Calculated properties

[r2SCAN on a learned potential's geometries] excess nitrogen atom in a-Ta₅₀C₂₅N₂₅, average over simulation cells (remark: a learned potential made the glass; too high, as those sites weren't relaxed in DFT): median energy of its other sites above the most stable = 3.36 eV
[r2SCAN on a learned potential's geometries] excess nitrogen atom in a-Ru₇₀Ta₃₀, average over simulation cells (remark: a learned potential made the glass; too high, as those sites weren't relaxed in DFT): median energy of its other sites above the most stable = 1.46 eV
[r2SCAN on a learned potential's geometries] excess sulfur atom in a-Ti₃₅Al₁₅N₅₀, average over simulation cells (remark: a learned potential made the glass; too high, as those sites weren't relaxed in DFT): median energy of its other sites above the most stable = 4.39 eV